First-principles data

| Crystal | Space group | Functional | Result |
|---|---|---|---|
| tetragonal Cu5 Ga1 P1 | P4/mmm, tetragonal | DFT (r2SCAN) | imaginary part of the interband dielectric function at 3 eV 11; imaginary part of the interband dielectric function at 5 eV 7.0 |
| tetragonal Bi1 In2 Sn2 | I4/mmm, tetragonal | r2SCAN+rVV10 | Bi-site V$_{zz}$ -24.0 ×10²¹ V/m²; electric field gradient asymmetry η at the bismuth nucleus 0.00; Bi quadrupolar coupling magnitude 245 MHz; highest nuclear quadrupole resonance frequency of bismuth 40.8 MHz |
| ordered LiAlSe₀.₅S₁.₅ | C2, #5 | DFT (r2SCAN) | bulk modulus 47 GPa |
| orthorhombic In4 Sr3 | Immm, orthorhombic | DFT (r2SCAN) | occupation n_5s per In atom 1.3; mean energy of the filled indium 5s states measured from the Fermi level -5.52 eV; occupation n_5p per In atom 2.7; mean energy of the filled indium 5p states measured from the Fermi level -1.79 eV |